Computed values

the reaction Ir(C2H4)2(acac)* → Ir(CH3C(O)CC(CH3)O)(C2H4)2* + H* on Ir(111) precovered with 5.0 C2H5 per nm² (1.61 nm² cell, acac: acetylacetonate) was studied in harmonic transition-state theory on optB88-vdW//rev-vdW-DF2 (remark: the same calculation in rev-vdW-DF2 missed its lab check on clean surfaces' barriers; the barrier may be far too high, as the top wasn't joined to the reactant; no saddle, as the path falls straight to the products; may be too fast, as any rise to the separated fragments isn't counted), where its lg(k_fwd/s⁻¹) at 200 °C equals -19.0, its lg(k_fwd/s⁻¹) at 300 °C equals -14.0 and its lg(k_fwd/s⁻¹) at 400 °C equals -10.5.